Computed values

- Cu3WO6 [Ia-3]: r²SCAN+U bulk modulus B 182 GPa
- AgBiS2 [Pnma, No. 62]: r²SCAN bulk modulus B 40 GPa